orthorhombic Sr$_2$NiGa$_3$ [Pmm2] by DFT-r2SCAN => bare Drude plasma energy 4.14 eV, lowest unscreened intraband plasma energy over electric-field directions 2.89 eV, energy of the lowest-lying plasmon 11.54 eV, plasmonic quality factor −ε$_1$/ε$_2$ at 633 nm 0.60, fraction of incident sunlight absorbed by an opaque specimen 41 %, visible light transmittance of a 10 nm film 42 %